DFT results

PET-MAD-S 1.6 (machine-learned potential) predicts that SnSi5C2Ge4 (space group Cm, monoclinic) has a bulk modulus of 97 GPa.

r2SCAN gives IrAl2 (space group Fm-3m) a density of states within about 0.2 eV of the Fermi level of 0.404 states/eV per atom and a mean Fermi velocity of 8.826 10⁵ m/s.

LDA predicts that In5P3As2 (space group I-4m2) (remark: without LO-TO splitting) has a top optical phonon of 327 cm-1.

PBE predicts that Nb2TaC3 (space group P-3m1, trigonal) (uniaxial [0001] strain of +1.2%) has a calculated band gap of 0.00 eV.